Simulation summary

When the gas-phase ion-pair formation e⁻ + La(NHMe)3 → La(NHMe)2⁺ (rearranged) + NHMe⁻ + e⁻ is calculated with CCSD(T)//ωB97X-D3(BJ) (remark: not checked against measurements), the minimum energy thermochemically required for the reaction at 0 K is 7.90 eV.

We ran ωB97M-V//ωB97X-D3(BJ) on the gas-phase dissociative ionization e⁻ + W(O)Et4 → W(O)Et3⁺ + C2H5 + 2 e⁻ (remark: not checked against measurements) and found that its minimum energy thermochemically required for the reaction at 0 K is 8.05 eV.

When the gas-phase ion-pair formation e⁻ + Fe(C2Me2)(CO)4 → Fe(CO)4⁻ + MeC≡CMe⁺ + e⁻ (C2Me2: 2-butyne) is calculated with ωB97M-V//ωB97X-D3(BJ) (remark: not checked against measurements; the double hybrid and the other functionals disagree), the minimum energy thermochemically required for the reaction at 0 K is 8.29 eV.

When the gas-phase dissociative ionization e⁻ + Co(MeCp)(C4H6) → Co(C4H6) + MeCp⁺ + 2 e⁻ (ligand: butadiene) is calculated with ωB97M-V//ωB97X-D3(BJ) (remark: not checked against measurements; the double hybrid and the other functionals disagree; a ground state's spin is unsure), the minimum energy thermochemically required for the reaction at 0 K is 11.84 eV.

We ran r2SCAN-D4//ωB97X-D3(BJ) on the capture of a free electron by vapor-phase Cr(CO)$_{4}$(PF$_{3}$) with dissociation to Cr(CO)$_{3}$(PF$_{3}$)⁻ + CO (remark: not checked against measurements) and found that its minimum energy thermochemically required for the reaction at 0 K is -0.27 eV.

We ran PBE0-D3(BJ)//ωB97X-D3(BJ) on the gas-phase dissociative ionization e⁻ + Ti(OMe)3(SMe) → Ti(OMe)3 + SMe⁺ (rearranged) + 2 e⁻ (remark: not checked against measurements) and found that its minimum energy thermochemically required for the reaction at 0 K is 10.82 eV.

When the gas-phase dissociative ionization of Co(CO)2(NO)(thf) forming the Co(CO)2(NO)⁺ ion and neutral tetrahydrofuran plus 2 e⁻ (thf: tetrahydrofuran) is calculated with r2SCAN-D4//ωB97X-D3(BJ) (remark: not checked against measurements), the minimum energy thermochemically required for the reaction at 0 K is 8.96 eV.

We ran CCSD(T)//ωB97X-D3(BJ) on the gas-phase dissociative electron attachment e⁻ + PMe2(SiMe3) → PMe(SiMe3) + CH3⁻ (remark: not checked against measurements) and found that its minimum energy thermochemically required for the reaction at 0 K is 2.98 eV.

When the gas-phase dissociative ionization e⁻ + Y(NEtMe)2(OH) → Y(NEtMe)(OH) + NEtMe⁺ (rearranged) + 2 e⁻ is calculated with r2SCAN-D4//ωB97X-D3(BJ) (remark: not checked against measurements), the minimum energy thermochemically required for the reaction at 0 K is 8.60 eV.

When the gas-phase dissociative electron attachment e⁻ + Mg(NEt2)(OH) → Mg(NEt2) + OH⁻ is calculated with CCSD(T)//ωB97X-D3(BJ) (remark: not checked against measurements), the minimum energy thermochemically required for the reaction at 0 K is 3.03 eV.

When the gas-phase dissociative ionization e⁻ + SeCl(NEt2) → Se(NEt2) + Cl⁺ + 2 e⁻ is calculated with r2SCAN-D4//ωB97X-D3(BJ) (remark: not checked against measurements), the minimum energy thermochemically required for the reaction at 0 K is 15.59 eV.

We ran r2SCAN-D4//ωB97X-D3(BJ) on the gas-phase dissociative electron attachment e⁻ + TaCl3(OiPr)2 → TaCl3(OiPr) + OiPr⁻ (remark: not checked against measurements) and found that its minimum energy thermochemically required for the reaction at 0 K is 2.59 eV.

When the gas-phase dissociative electron attachment e⁻ + Y(OH)(OEt)2 → Y(OEt)2 + OH⁻ is calculated with PBE0-D3(BJ)//ωB97X-D3(BJ) (remark: not checked against measurements), the minimum energy thermochemically required for the reaction at 0 K is 3.46 eV.

We ran CCSD(T)//ωB97X-D3(BJ) on the gas-phase dissociative ionization e⁻ + MoCpCl2 → MoCpCl⁺ + Cl + 2 e⁻ (remark: not checked against measurements) and found that its minimum energy thermochemically required for the reaction at 0 K is 10.45 eV.

When dissociative electron ionisation of an isolated Ni(CO)$_{3}$(OH$_{2}$) molecule into Ni(CO)$_{2}$(OH$_{2}$)⁺, neutral CO and 2 outgoing electrons is calculated with CCSD(T)//ωB97X-D3(BJ) (remark: not checked against measurements; a large triples correction), the minimum energy thermochemically required for the reaction at 0 K is 8.30 eV.

When the reaction WOCl$_{4}$(AsH$_{3}$)(g) + e⁻ → WOCl$_{4}$⁻(g) + AsH$_{3}$⁺(g) + e⁻ is calculated with CCSD(T)//ωB97X-D3(BJ) (remark: not checked against measurements; some of this molecule's thresholds have a large triples correction), the minimum energy thermochemically required for the reaction at 0 K is 6.31 eV.

We ran PBE0-D3(BJ)//ωB97X-D3(BJ) on the gas-phase dissociative ionization e⁻ + MgCpCl → MgCl⁺ + Cp + 2 e⁻ (remark: not checked against measurements) and found that its minimum energy thermochemically required for the reaction at 0 K is 11.29 eV.

When the gas-phase dissociative electron attachment e⁻ + Te(tBu)Cl → TeCl⁻ + tBu is calculated with PBE0-D3(BJ)//ωB97X-D3(BJ) (remark: not checked against measurements), the minimum energy thermochemically required for the reaction at 0 K is -0.27 eV.

When the gas-phase ion-pair formation e⁻ + V(SiMe3)Cl3 → V(SiMe3)Cl2⁺ (rearranged) + Cl⁻ + e⁻ is calculated with ωB97M-V//ωB97X-D3(BJ) (remark: not checked against measurements), the minimum energy thermochemically required for the reaction at 0 K is 6.19 eV.

We ran PBE0-D3(BJ)//ωB97X-D3(BJ) on the gas-phase ion-pair formation e⁻ + MnCp(CO)(PF3) → MnCp(CO)⁺ + PF3⁻ + e⁻ (remark: not checked against measurements; a ground state's spin is unsure) and found that its minimum energy thermochemically required for the reaction at 0 K is 7.28 eV.

We ran ωB97M-V//ωB97X-D3(BJ) on the gas-phase ion-pair formation e⁻ + GeMe3(NiPr2) → GeMe2(NiPr2)⁺ + CH3⁻ + e⁻ (remark: not checked against measurements) and found that its minimum energy thermochemically required for the reaction at 0 K is 8.70 eV.

We ran r2SCAN-D4//ωB97X-D3(BJ) on dissociative electron attachment to gas-phase Co(CO)$_{2}$(NO)(THF) yielding Co(CO)$_{2}$(NO)⁻ and tetrahydrofuran (thf: tetrahydrofuran) (remark: not checked against measurements) and found that its minimum energy thermochemically required for the reaction at 0 K is -1.19 eV.

When the gas-phase ion-pair formation e⁻ + Sn(MeCp)2 → Sn(MeCp)⁺ + MeCp⁻ + e⁻ is calculated with B2GP-PLYP-D3(BJ)//ωB97X-D3(BJ) (remark: not checked against measurements), the minimum energy thermochemically required for the reaction at 0 K is 6.17 eV.

We ran r2SCAN-D4//ωB97X-D3(BJ) on the gas-phase dissociative ionization e⁻ + Ti(OMe)4(AsH3) → Ti(OMe)3(AsH3) + OCH3⁺ (rearranged) + 2 e⁻ (remark: not checked against measurements) and found that its minimum energy thermochemically required for the reaction at 0 K is 11.63 eV.